First-principles data

DFT (r2SCAN) predicts that largely disordered MgSc on amorphous HfO2 with 4.5 O/nm² between them (remark: a learned potential made the glass; this method failed its lab check) has an effective workfunction Φ_eff of 3.313 eV.
DFT (r2SCAN) gives a-ZrO₂ with a GaPt overlayer (remark: a learned potential made the glass; this method failed a lab check: effective work function on HfO₂) an effective workfunction Φ_eff of 4.228 eV.
DFT (r2SCAN) predicts that a-ZrO₂ with a crystalline Zr₃VN₄ overlayer, with 2 interfacial O atoms per nm² (remark: a learned potential made the glass; this method failed its lab check) has an effective workfunction Φ_eff of 3.786 eV.
DFT (r2SCAN) gives crystalline Zr3Ag on amorphous Al2O3 (remark: a learned potential made the glass; this method failed its lab check) an effective workfunction Φ_eff of 3.758 eV.
DFT (r2SCAN) gives a-Al₂O₃ with a crystalline Ta overlayer, with 7 interfacial O atoms per nm² (remark: a learned potential made the glass; this method failed its lab check) an effective workfunction Φ_eff of 3.933 eV.
DFT (r2SCAN) predicts that a-HfO₂ with a crystalline Al₃Nb overlayer, with 4.5 interfacial O atoms per nm² (remark: a learned potential made the glass; this method failed its lab check) has an effective workfunction Φ_eff of 3.598 eV.
DFT (r2SCAN) predicts that a-ZrO₂ with a HfPb overlayer (remark: a learned potential made the glass; this method failed a lab check: effective work function on HfO₂) has an effective workfunction Φ_eff of 3.639 eV.
DFT (r2SCAN) gives Pb3Pt on amorphous HfO2 (remark: a learned potential made the glass; this method failed a lab check: effective work function on HfO₂) an effective workfunction Φ_eff of 4.201 eV.
DFT (r2SCAN) gives a-HfSiO₄ with a crystalline HfMoC₂ overlayer, with 2 interfacial O atoms per nm² (remark: a learned potential made the glass; this method failed its lab check) an effective workfunction Φ_eff of 5.481 eV.
DFT (r2SCAN) predicts that a-SiO₂ with a Ni₃Ta overlayer (remark: a learned potential made the glass) has an effective workfunction Φ_eff of 4.322 eV, a vacuum work function of the separated metal slab of 4.468 eV and an unrelaxed work of separation of 0.911 J/m².
DFT (r2SCAN) gives a-ZrO₂ with a largely disordered Zr₃Rh overlayer, with 7 interfacial O atoms per nm² (remark: a learned potential made the glass; this method failed its lab check) an effective workfunction Φ_eff of 3.485 eV.
DFT (r2SCAN) gives a-HfO₂ with a crystalline Re₃Cu overlayer, with 7 interfacial O atoms per nm² (remark: a learned potential made the glass; this method failed its lab check) an effective workfunction Φ_eff of 5.102 eV.
DFT (r2SCAN) predicts that a-ZrO₂ with a largely disordered La₃Ir overlayer, with 2 interfacial O atoms per nm² (remark: a learned potential made the glass; this method failed its lab check) has an effective workfunction Φ_eff of 3.538 eV.
DFT (r2SCAN) predicts that V3Mn on amorphous ZrO2 (remark: a learned potential made the glass; this method failed a lab check: effective work function on HfO₂) has an effective workfunction Φ_eff of 3.935 eV.
DFT (r2SCAN) predicts that a-ZrO₂ with a FeNb overlayer (remark: a learned potential made the glass; this method failed a lab check: effective work function on HfO₂) has an effective workfunction Φ_eff of 3.985 eV.
DFT (r2SCAN) gives a-ZrO₂ with a crystalline Hf₃WN₄ overlayer, with 4.5 interfacial O atoms per nm² (remark: a learned potential made the glass; this method failed its lab check) an effective workfunction Φ_eff of 3.959 eV.
DFT (r2SCAN) gives a-HfO₂ with a crystalline Mo₃VN₄ overlayer (remark: a learned potential made the glass; this method failed its lab check) an effective workfunction Φ_eff of 4.101 eV.
DFT (r2SCAN) gives a-HfO₂ with a largely disordered HfTl overlayer, with 2 interfacial O atoms per nm² (remark: a learned potential made the glass; this method failed its lab check) an effective workfunction Φ_eff of 3.544 eV.
DFT (r2SCAN) predicts that a-Al₂O₃ with a crystalline Al overlayer (remark: a learned potential made the glass; this method failed its lab check) has an effective workfunction Φ_eff of 3.520 eV.
DFT (r2SCAN) gives a-ZrO₂ with a Pt₃Lu overlayer (remark: a learned potential made the glass; this method failed a lab check: effective work function on HfO₂) an effective workfunction Φ_eff of 4.590 eV.
DFT (r2SCAN) predicts that CuPt on amorphous ZrO2 (remark: a learned potential made the glass; this method failed a lab check: effective work function on HfO₂) has an effective workfunction Φ_eff of 4.735 eV.
DFT (r2SCAN) gives a-HfO₂ with a largely disordered Pt₃Lu overlayer (remark: a learned potential made the glass; this method failed its lab check) an effective workfunction Φ_eff of 4.642 eV.
DFT (r2SCAN) gives a-ZrO₂ with a crystalline CrTi overlayer (remark: a learned potential made the glass; this method failed its lab check) an effective workfunction Φ_eff of 3.607 eV.
DFT (r2SCAN) predicts that crystalline Mo3VC4 on amorphous ZrO2 (remark: a learned potential made the glass; this method failed its lab check) has an effective workfunction Φ_eff of 4.372 eV.
DFT (r2SCAN) gives a-HfO₂ with a crystalline IrRe overlayer (remark: a learned potential made the glass; this method failed its lab check) an effective workfunction Φ_eff of 4.486 eV.
DFT (r2SCAN) predicts that a-HfO₂ with a crystalline Pt₃W overlayer, with 4.5 interfacial O atoms per nm² (remark: a learned potential made the glass; this method failed its lab check) has an effective workfunction Φ_eff of 5.374 eV.
DFT (r2SCAN) gives a-Al₂O₃ with a crystalline Hf₃NbC₄ overlayer, with 2 interfacial O atoms per nm² (remark: a learned potential made the glass; this method failed its lab check) an effective workfunction Φ_eff of 5.358 eV.
DFT (r2SCAN) gives a-Al₂O₃ with a crystalline Pt₃Tc overlayer, with 2 interfacial O atoms per nm² (remark: a learned potential made the glass; this method failed its lab check) an effective workfunction Φ_eff of 5.698 eV.
DFT (r2SCAN) gives Ga3Mg on amorphous SiO2 (remark: a learned potential made the glass) an effective workfunction Φ_eff of 3.649 eV, a vacuum work function of the separated metal slab of 3.618 eV and an unrelaxed work of separation of 0.903 J/m².
DFT (r2SCAN) gives a-HfSiO₄ with an Ag₃Al overlayer (remark: a learned potential made the glass; this method failed a lab check: effective work function on HfO₂) an effective workfunction Φ_eff of 4.126 eV.
DFT (r2SCAN) gives a-ZrO₂ with a crystalline NbOs overlayer (remark: a learned potential made the glass; this method failed its lab check) an effective workfunction Φ_eff of 3.935 eV.
DFT (r2SCAN) gives a-Al₂O₃ with a Ru₃Ag overlayer (remark: a learned potential made the glass; this method failed a lab check: effective work function on HfO₂) an effective workfunction Φ_eff of 4.243 eV.